| Compound | Symmetry | Case | Theory | Remark | Result |
|---|---|---|---|---|---|
| orthorhombic Ba₃AuGa | #69 | neutral Ga vacancy defect (Vac_Ga), 30-atom host supercell | r²SCAN+SOC | - | DOS near EF (about ±0.4 eV) 0.822 states/eV per atom |
| monoclinic In₃N₂As | #8 | - | HSE06 hybrid DFT | - | DOS near EF (about ±0.4 eV) 0.054 states/eV per atom |
| MgPt7 | Fm-3m | - | DFT-LDA | - | DOS near EF (about ±0.4 eV) 0.982 states/eV per atom |
| Zr2Te | C2/m | - | HSE06 hybrid DFT | - | DOS near EF (about ±0.4 eV) 0.542 states/eV per atom |
| HfTa3C2 | P63/mmc | neutral Hf vacancy, 48-atom cell | optPBE-vdW | - | DOS near EF (about ±0.4 eV) 0.558 states/eV per atom |
| monoclinic Pd₂NiTe₄ | #12 | In at the Pd position (In_Pd), 1 of 8 replaced | DFT (PBEsol) | - | DOS near EF (about ±0.4 eV) 0.555 states/eV per atom |
| ZrTi3C3N | R3m | neutral C vacancy (site 1 of 3), 32-atom cell | r2SCAN meta-GGA | - | DOS near EF (about ±0.4 eV) 0.243 states/eV per atom |
| monoclinic ZrNbB₂ | #5 | C at the B position (C_B) (9-fold site), 1 of 14 replaced | r²SCAN+SOC | - | DOS near EF (about ±0.4 eV) 0.331 states/eV per atom |
| monoclinic Ti₆As₂O | #12 | - | DFT (PBEsol) | - | DOS near EF (about ±0.4 eV) 0.711 states/eV per atom; G_Hill 81.64 GPa; Hill Young's modulus EH 209.6 GPa; VRH Poisson's ratio 0.284; polycrystalline longitudinal sound velocity 6.781 km s⁻¹; polycrystalline transverse sound velocity 3.727 km s⁻¹ |
| orthorhombic Au₄Ag₃Bi | #51 | neutral Au antisite on the Ag site (Au_Ag) (site 1 of 3), 32-atom host supercell | HSE06 hybrid DFT | doubtful | DOS near EF (about ±0.4 eV) 0.233 states/eV per atom |
| orthorhombic Y₃Co₃In | #63 | Ga at the In position (Ga_In), 1 of 6 replaced | DFT (PBEsol) | - | DOS near EF (about ±0.4 eV) 0.938 states/eV per atom; degree of spin polarisation around EF -8.10 %; total spin moment per cell 4.874 Bohr magnetons; largest on-site spin moment 0.501 Bohr magnetons |
| tetragonal NbPt | #123 | neutral Pt vacancy defect (Vac_Pt), 32-atom host supercell | r2SCAN meta-GGA | - | DOS near EF (about ±0.4 eV) 0.645 states/eV per atom |